First-principles data

At the r²SCAN level, an In atom (bonded to 4 O; to 5 O without the defect; 3.95 Å from the defect) at an O vacancy holding two H (charge +2; as one H on metal and a hydroxyl; the missing O was bonded to 3 Ga; nearest metals Ga at 1.5 Å, Zn at 2.9 Å, Ga at 3.0 Å, Ga at 3.0 Å and Ga at 3.0 Å) in amorphous In-Ga-Zn-O (In:Ga:Zn = 1:4:1) (remark: not checked against measurements; a learned potential made the glass; includes a lasting rearrangement of the glass; without the cell's charged background, about 0.2 eV higher per unit of positive charge; with the core hole its sign may differ) shows an initial-state contribution to the In 1s binding energy shift from the average over In atoms in the defect-free film of 0.29 eV and an initial-state chemical shift of the In 1s XPS binding energy from the same atom's defect-free value of 0.08 eV.